First-principles data

When a (11-20)-oriented CoRh surface (space group P-6m2) (7.8 Å film) is calculated with GGA-PBEsol, the total magnetic moment per atom is 1.26 μB/atom.
When a (110)-oriented Co surface (space group Fm-3m) (5.0 Å film) is calculated with r²SCAN, the total magnetic moment per atom is 1.88 μB/atom.
We ran GGA-PBEsol on the (11-20) surface of CoRu (space group R-3m) (7.7 Å film) (remark: doubtful) and found that its total magnetic moment per atom is 0.68 μB/atom.
We ran revPBE on a (001) thin film of VO2 (about 7 Å thick, with Nb for the outermost V) and found that its total magnetic moment per atom is 0.20 μB/atom.
We ran GGA-PBEsol on NiCo2Fe (space group I-4m2) and found that its total magnetic moment per atom is 1.58 μB/atom.
Experimentally, Mn3Ga (tetragonal D0_22, I4/mmm) has a saturation moment per atom of 0.25 μB (approximate value). We ran GGA-PBE on Mn3Ga (space group P-6m2) (remark: doubtful) and found that its total magnetic moment per atom is 0.35 μB/atom.
When Fe3Mo3Ge2 (space group Pmmm) is calculated with GGA-PBE, the total magnetic moment per atom is 0.75 μB/atom.
When a (100)-oriented C38-type AlMnGe surface (9.6 Å film) is calculated with LDA, the total magnetic moment per atom is 0.70 μB/atom.